Calculated properties

According to DFT (r2SCAN), LiMg4RhF12 (I4_1md) has an atomic volume of 11.0 Å³/atom.
Measurements on TaC (phase not stated) find a mean surface energy of 1.29 J/m² (1373 K). At the DFT (r2SCAN) level, the (10-10) surface plane of TaC (P6_3/mmc) shows a specific surface energy of 2.29 J/m^2.
At the the study of doping limits (r2SCAN, against HSE06's band edges) level, MgZn2O3 (Cmc21) shows a VBM-referenced Fermi energy at the hole-doping limit of 0.07 eV and an n-type doping limit below the CBM of -1.36 eV.
At the r2SCAN+rVV10 level, hexagonal Bi2Ge2Te5 shows a magnetic moment per atom of 0.00 μB per atom.
At the DFT (r2SCAN) level, La6InAl3Se14 (P3) shows a ΔEf of -1.77 eV per atom.
At the hybrid DFT (HSE06) level, PbICl (Pnma) shows a calculated minimum direct energy gap of 3.59 eV and a calculated band gap with SOC of 2.77 eV.
Experiment gives MgAl2O4 (spinel, Fd-3m) a shear modulus of 108 GPa (single crystal, 298 K, Hill average from single-crystal elastic constants) and a Young's modulus of 238 GPa (ceramic, 5% porosity). According to DFT (r2SCAN), MgAl2O4 (P2_1/m) has a modulus of rigidity (G) of 112 GPa and an elastic modulus of 276 GPa.
At the DFT (r2SCAN) level, Zr2OsAl3 (P63/mmc) shows a ΔEf of -0.68 eV per atom.
At the LDA against the same structure relaxed again level, CuSe (P6_3mc) (compare: structure) shows a LDA energy relative to the lower-energy structure reported for its trial of 39 meV per atom.
According to DFT (r2SCAN), Li2Mg2O3 (R-3m) has a ρ of 3.04 g/cm^3, a signed distance to the hull of all other phases (positive above) of 28 meV per atom and an atomization energy per atom of 4.68 eV per atom.
According to DFT (r2SCAN), ZrCuSi (Pnma) has a modulus of rigidity (G) of 92 GPa and an elastic modulus of 231 GPa.
According to DFT (r2SCAN), W3TeS5 (P31m) (elements: metals) has a lowest energy change on exchanging the positions of two dissimilar atoms of 7.98 eV.